DFT-PBEsol run on AgCuAuI2Br2 in Aem2 finished: average DOS within approximately ±0.4 eV of the Fermi level = 0.724 states/eV per atom, configurational energy (C2 ordering taken as zero) = 0.694 meV per atom
rSCAN run on Sc2S2Te in Immm finished: hole eff. mass (directional harmonic avg.) = 0.288 mₑ
AM05 run on Sr2MgHgAs4 in I-4m2 (remark: doubtful: it includes the strain energy of another functional's geometry) finished: formation energy from the elements = -0.78 eV atom⁻¹
DFT-PBEsol run on Ba2YInAg2S2Se4 in C2/m, -0.75% uniaxial strain along [100] finished: volume = 24.5 Å³/atom
TM run on Lu2Pt3Pd3 in Pmmm finished: calculated band-gap energy = 0.00 eV
DFT (LDA) run on ZrSn2S2Se4 in Cm, P = 2 GPa (remark: doubtful: the gap is so narrow that the bands may be crossed or inverted) finished: calculated band-gap energy = 0.08 eV
MS1 run on RuGa2 in Fddd, +1% biaxial strain in (001), no Poisson relaxation finished: calculated Eg^dir = 1.137 eV
PET-OMat-S (machine-learned potential) run on Li2Ba2AsBi in P-6m2 finished: formation energy from the elements = -0.88 eV atom⁻¹
DFT (r2SCAN) run on strontium indate (SrIn2O4) in Ama2 finished: hole eff. mass (directional harmonic avg.) = 1.260 mₑ
HISS run on ZrFeSi in P4/nmm finished: c33 = 244.6 GPa, c44 = 79.03 GPa, νH = 0.224, isotropic aggregate VP = 6.803 km s⁻¹, transverse elastic wave velocity in the polycrystal = 4.059 km s⁻¹, Debye temperature ΘD from the average sound velocity = 540.8 K
DFT (r2SCAN) run on RbBrI6 in C2/m, lattice fixed to that of CsBrI6 (remark: doubtful) finished: median optical transition energy = 3.086 eV
GW (G₀W₀@r2SCAN) run on Mg3Nb6O11 in P-3m1, +1.5% (10-10) biaxial strain finished: calculated band-gap energy = 1.07 eV